At the PBEsol level, germanium-substituted ZrO2 in the antipolar Pbca structure with a dopant cation fraction of 6.25% and plane-by-plane filling of contiguous cation planes normal to the polar cell's b axis (relaxed lattice, Zr30Ge2O64 simulation cell) (remark: not checked against measurements) shows an energy relative to the polar Pca21 phase of 9.6 meV per formula unit. According to HSE06 on r²SCAN geometries, an O atom (bonded to 1 In, 1 Ga and 1 Zn; 3.19 Å from the defect) at an O vacancy holding one H (charge +1; as H on metal; the missing O was bonded to 2 In, 1 Ga and 1 Zn; nearest metals In at 2.1 Å, In at 2.2 Å, Ga at 2.2 Å, Zn at 2.6 Å and Zn at 3.6 Å) in amorphous mixed oxide of indium, gallium and zinc in the atomic proportions 1:3:2 (remark: such values missed their lab check; a learned potential made the glass) has a quadrupole coupling C_Q of ¹⁷O of 5.02 MHz. At the HSE06 ΔSCF on r²SCAN+rVV10 geometries level, an O atom (in C2F3O2; bonded to C, and to Hf of the surface; one of 2 alike) of reacted CF3COOH (split into C2F3O2 (on Hf) and H (on O)) on OH-terminated amorphous HfO2 (6.7 OH nm⁻²) (surface coverage 0.84 nm⁻²) (remark: its lab check passed, but had no case like this; one small patch, and a learned potential made the glass; other products may be lower) shows a core-level O 1s binding energy (from the vacuum level of the adsorbate-free surface, calibrated to one measured line) of 536.85 eV and a core-level O 1s binding-energy shift (relative to the substrate's own line) of 2.51 eV. According to r²SCAN+rVV10, polar orthorhombic (Pca21) HfO2 with Y on 6.25% of the cation sites, Si on 3.12% of the cation sites and compensating vacancies on 1.56% of the O sites (stress-free, one quasi-random Hf29Y2SiO63 cell) has an effective coordination number of Y of 6.7, a mean bond length of Y of 2.257 Å, an effective coordination number of Hf of 6.6, a mean bond length of Hf of 2.125 Å, an effective coordination number of Si of 4.0 and a mean bond length of Si of 1.678 Å. According to ωB97M-V//ωB97X-D3(BJ), the reaction of TiCl4 with SiHCl3 to form Ti(SiCl3)Cl3 and HCl in the gas phase (remark: not checked against measurements) has a reaction enthalpy at 298 K of 145.9 kJ/mol, a Gibbs energy of reaction at 100 °C and 1 bar of 150.4 kJ/mol, a Gibbs energy of reaction at 200 °C and 1 bar of 153.1 kJ/mol, a Gibbs energy of reaction at 300 °C and 1 bar of 156.0 kJ/mol and a Gibbs energy of reaction at 400 °C and 1 bar of 159.0 kJ/mol. At the r²SCAN+rVV10 level, the reaction O-H* + Hf(NMe2)4 → O-Hf(NMe2)3* + HNMe2 (Hf(NMe2)4 = tetrakis(dimethylamido)hafnium) at a full inhibitor layer of acetylacetone (enol) (bound by Hacac + OH* → C5H7O2* + H2O; 2.0 per nm²), less one molecule per cell, on amorphous TiO2 with 4.1 OH per nm² (1.46 nm² cell) (remark: one patch of a glass that a learned potential made) shows a reacting H-N distance at the transition state of 1.99 Å, a reacting Hf-O distance at the transition state of 2.41 Å, a reacting O-H distance at the transition state (shortest of 3) of 1.00 Å, a reacting O-H distance at the transition state (longest of 3) of 1.51 Å and a reacting Hf-N distance at the transition state of 2.10 Å. At the r²SCAN level, an O atom (bonded to 3 Ga at 1.89 to 1.92 Å) in low-density amorphous InGaZnO4 (4.75 g/cm³) (defect-free, melt-quenched sample 8) (remark: such values missed their lab check; a learned potential made the glass) shows a quadrupole coupling C_Q of ¹⁷O of 6.28 MHz and a field-gradient asymmetry η of 0.28. According to PBE0-D3(BJ)//ωB97X-D3(BJ), the gas-phase dissociative ionization e⁻ + Cr(CO)2 → Cr(CO) + CO⁺ + 2 e⁻ (remark: not checked against measurements) has a thermochemical threshold energy at 0 K of 14.71 eV. According to r²SCAN+rVV10, a freestanding GaN thin film with (11-20) orientation and 16 cation layers derived from the wurtzite structure (P63mc) (bare surfaces) (remark: not checked against measurements) has a spacing between cation layers 1 and 2 (counted from the surface, mean of both faces) of 1.338 Å, a spacing between cation layers 2 and 3 (counted from the surface, mean of both faces) of 1.657 Å, a spacing between cation layers 3 and 4 (counted from the surface, mean of both faces) of 1.572 Å, a spacing between cation layers 4 and 5 (counted from the surface, mean of both faces) of 1.597 Å, a spacing between cation layers 5 and 6 (counted from the surface, mean of both faces) of 1.589 Å and a spacing between cation layers 6 and 7 (counted from the surface, mean of both faces) of 1.591 Å. According to r²SCAN+rVV10, WZ Al0.67Sc0.33N(0001) between B-terminated TiB2(0001) plates with no voltage across them (8 cation planes thick, ordered alloy with zigzag chains of the rarer cation, AlB2-type TiB2 strained to fit the film, abrupt single-domain model, at the interface that the polarization points away from) (remark: not checked against measurements; the electrode is strained by up to 6.8%; an electrode reconstructed) has a distance from the film's outermost cations to the electrode's first plane of 2.44 Å, a buckling of the electrode's first plane of 1.00 Å, a Bader charge of the nearer half of the electrode of 5.10 e/nm², a mean Bader charge of the film's outermost N of -2.19 e and a greatest height of the film's N beyond its outermost cations of 0.65 Å. According to rev-vdW-DF2, Ni(cyclo[CCHCHCHCH])Cp adsorbed on Ni-terminated δ-Ni2Si(100) (axes b < a < c) has a shortest bond from adsorbate Ni to surface Si of 2.32 Å, a shortest bond from adsorbate Ni to surface Ni of 2.63 Å, a shortest bond from adsorbate C to surface Ni of 2.09 Å, a longest C-C bond length within the adsorbate of 1.48 Å and a longest Ni-C bond length within the adsorbate of 2.02 Å. According to LAK on r²SCAN geometries, an O atom (bonded to 3 In and 1 Ga at 1.95 to 2.22 Å) in amorphous mixed oxide of indium, gallium and zinc in the atomic proportions 1:2:1 (defect-free, melt-quenched sample 3) (remark: such values missed their lab check; a learned potential made the glass) has a quadrupole coupling C_Q of ¹⁷O of 1.62 MHz. According to harmonic transition-state theory on RPBE//rev-vdW-DF2, cleavage of hydrogen from surface-bound SiH3Br, with SiH2Br and H both staying adsorbed, on C54-TiSi2(111) terminated by silicon (remark: the saddle is mainly another motion than the bond's breaking) has a log10 of the backward rate constant in s⁻¹ (300 °C, per site at unit coverages) of 6.0 and a log10 of the reaction probability per collision from the gas (300 °C) of -8.5. At the r²SCAN+rVV10 level, Al-doped rutile TiO2 with 2 Al replacing Ti and 1 O vacancy per 8 formula units (min-energy config. found, (110) film, 50% of full strain to MoO2 lattice, SG Cm, ideal rutile axes, a ≤ b) (remark: this method missed its lab check; the cell is polar, so this may be a frozen ferroelectric's response; r2SCAN+rVV10 missed a lab check of how strain shifts anatase's soft mode; undoped rutile TiO2 comes out much too soft) shows a soft-mode frequency along a of 219 cm-1, a soft-mode frequency along b of 219 cm-1, a soft-mode frequency along c of 116 cm-1, a soft-mode share of the ionic permittivity along a of 0.32, a soft-mode share of the ionic permittivity along b of 0.32 and a soft-mode share of the ionic permittivity along c of 0.31. At the harmonic transition-state theory on optB88-vdW//rev-vdW-DF2 level, the reaction HfCl* → Hf* + Cl* on Si-terminated HfSi(210) (axes b < c < a) (remark: the same calculation in rev-vdW-DF2 missed its lab check on barriers) shows a log10 of the forward rate constant in s⁻¹ (200 °C) of 0.4, a log10 of the forward rate constant in s⁻¹ (300 °C) of 2.5, a log10 of the forward rate constant in s⁻¹ (400 °C) of 4.0 and a log10 of the backward rate constant in s⁻¹ (300 °C, per site at unit coverages) of 10.4. At the rev-vdW-DF2 level, the elementary step CH2* + * → CH* + H* on TaSi2(10-12) with Si termination (remark: this method missed its lab check; the surface itself rearranges) shows an activation barrier from the adsorbed reactant of 0.52 eV. According to ωB97M-V//ωB97X-D3(BJ), gaseous InClI (name: chloroiodoindium) (remark: not checked against measurements) has a vertical ionization energy of 8.55 eV, an adiabatic ionization energy of 7.71 eV and an adiabatic electron affinity of 3.30 eV. According to HSE06-D3(BJ)//r²SCAN+rVV10 with a ωB97M-V cluster correction, the etch step (*O)3SiCl + HF(g) → (*O)2SiClF + *OH (HF breaking the Si-O back bond) on α-cristobalite SiO2(101) with 4.9 single silanols per nm² (1.63 nm² cell) (remark: not checked against measurements) has an adsorption energy before reaction (negative if bound) of -0.60 eV and a reaction energy (from the separated reactants to the product) of 0.67 eV. At the B3LYP-D4/C-PCM level, the first TS on the Ge–O cleavage pathway for attack of HF together with H3O⁺ on the GeO2 model cluster Ge(OH)F2-OGe(OH)3 in water (3 further explicit waters, etchant at 1 mol/L, its parts already together, associative path; at this point: Ge-F forms and H transfer) shows a Ge-O distance (bond to the leaving group) of 1.737 Å, a magnitude of the imaginary frequency of 58 cm-1, a Ge-F distance (forming bond) of 2.672 Å and an angle between the forming bond and the bond to the leaving group of 80 degrees. At the RPBE ΔSCF on r²SCAN+rVV10 geometries level, a surface Ta atom (bonded to 10 Ta, and to S of the adsorbate; level with the adsorbate-free surface's top heavy atom; one of 3 alike) beside reacted EtSH (split into C2H5S (on Ta) and H (on Ta)) on bare Ta(110) surface (surface coverage 0.81 nm⁻²) (remark: its lab check passed, but had no case like this; other products may be lower) shows a core-level Ta 4f7/2 binding energy (from the Fermi level, calibrated to one measured line) of 21.94 eV and a core-level Ta 4f7/2 binding-energy shift (relative to the substrate's own line) of 0.37 eV. At the rev-vdW-DF2 level, an ordered monolayer of the thiol C2H6S (R-SH → RS* + H*, R = ethyl, H* on a surface anion) on clean monoclinic ZrO2(-111) (grafting density 4.51 molecules/nm², 2 per simulation cell) (remark: this kind of calculation missed its lab check; protons moved, so the layer isn't quite the equation's product) shows a monolayer thickness (from the uncoated surface's top atom to the molecules', not counting H) of 3.8 Å. At the PBEsol level, S-for-Si substitution at the fluorite NiSi2 Σ3 (111)[1-10] STGB (1 solute atom per 0.88 nm²) (remark: not checked against measurements) shows a segregation energy from a substitutional site in bulk NiSi2 (negative if bound) (most stable site) of -1.40 eV. According to r²SCAN, an O vacancy in a stack of amorphous HfO2 between Ru(0001) electrodes (5.5 Å from the electrode's outer plane at interface 1, in the amorphous HfO2, at a site bonded to 3 Hf, 10.5×10¹³ per cm²) (remark: one site in one model; the defect moves or rebonds away from this site; includes another atom's leaving its site) has a charge state at the electrode's Fermi level of 2 e, a number of Bader electrons that the electrode gains from the defect of 0.78 and a shortest distance across the vacancy, Hf-Hf of 3.63 Å. According to PBEsol, fluorine atoms randomly occupying rhodium lattice sites in cubic AlRh [#221] (defect-to-lattice-site ratio 2.8:100, corresponding to 6% of the rhodium positions) (remark: many defects may have changed form on relaxing) has a density of 7.89 g/cm³ and a volume change from the perfect crystal with as many sites (uncertain by 0.5 points or more) of 0.4 %.